## Sc6WO12 (scandium tungsten oxide) [R-3], lattice parameters set to Ti6WO12 values
DFT (r2SCAN) results
remark: without LO-TO splitting
maximum zone-center phonon frequency (no LO-TO splitting): 934 cm-1

## Cu2GePSr [I4mm]
SCAN results
remark: doubtful: it includes the strain energy of another functional's geometry
formation enthalpy: -0.55 eV/atom

## GeMg4O8Zn2 [I4/mmm]
DFT (r2SCAN) results
static εr: 10.9

## CGeMo2 [R3m]
SevenNet-0 (machine-learned potential) results
formation enthalpy: -0.23 eV/atom

## rock salt CHf [Fm-3m]
RPA@r²SCAN results
formation enthalpy: -1.04 eV/atom
measured: formation enthalpy -227 kJ/mol (298 K, combustion calorimetry)

## Pd-Ni-Au compound Pd4NiAu [P4/mmm]
MACE-MPA-0 (machine-learned potential) results
volume per atom: 15.2 Å3/atom

## Ta3GaC2 (tantalum gallium carbide) [P6_3/mmc]
DFT (r2SCAN) results
density of states within about 0.4 eV of the Fermi energy: 0.200 states/eV per atom

## RbBr3 (rubidium bromide) [P-1]
evGW0@r²SCAN results
theoretical min. direct gap: 4.318 eV

## beta-Ga2O3 [C2/m]
hybrid DFT (HSE06) results
theoretical bandgap: 4.17 eV
measured: band gap 4.85 eV (β, approximate)

## AgLaTe2 (silver lanthanum telluride) [R-3m]
hybrid DFT (HSE06) results
remark: doubtful: it includes the strain energy of another functional's geometry
formation enthalpy: -1.15 eV/atom

## CaSnF6 [P312]
DFT-PBEsol results
volume per atom: 15.4 Å3/atom

## K4Li4SeTe3 [Pm]
hybrid DFT (HSE06) results
theoretical bandgap: 3.25 eV